{"formula": "NiFe", "sg": "P-6m2", "case": "(11-20) slab, film 7.4 angstroms in thickness", "xc": "r2SCAN meta-GGA", "electron work function [eV]": 4.13}
{"formula": "Ta₄InTe₄Se₄", "sg": "F-43m", "case": "(001) slab, film 16.8 angstroms in thickness", "xc": "DFT-LDA", "electron work function [eV]": 4.90}
{"formula": "Ru₂Al₃", "case": "(001)-oriented slab, approx. thickness 7 Å, Co instead of the outermost Al", "xc": "DFT (PBE)", "electron work function [eV]": 4.27}
{"formula": "Al2InGaTe3Se", "sg": "Immm", "case": "(010) surface, 11.7 Å film", "xc": "DFT-LDA", "electron work function [eV]": 4.48}